Simulation summary

| Formula | Symmetry | System | Functional | Smallest-magnitude principal component of the carbon-13 HFC tensor [MHz] | Intermediate-magnitude principal value of the ¹³C hyperfine tensor [MHz] | Largest-magnitude principal value of the ¹³C hyperfine tensor [MHz] | Core contribution to A_iso(¹³C) [MHz] |
|---|---|---|---|---|---|---|---|
| 4H-SiC | P63mc | interstitial Fe, 4H polytype, charge 0, spin 1, about C3v symmetry, nucleus: C with 4 Si at 1.88 to 1.89 Å, 4.63 Å from the atom with the most spin, mean of 3 alike | HSE06 | 3.12 | 3.18 | 5.33 | -0.52 |
| diamond (C) | - | C self-interstitial neighboring a C self-interstitial (C_i–C_i), charge +1, spin 1/2, about C2h symmetry, nucleus: C with 4 C at 1.51 to 1.55 Å, 2.13 Å from the atom with the most spin, mean of 4 alike | HSE06 | 27.3 | 28.4 | 40.2 | -3.39 |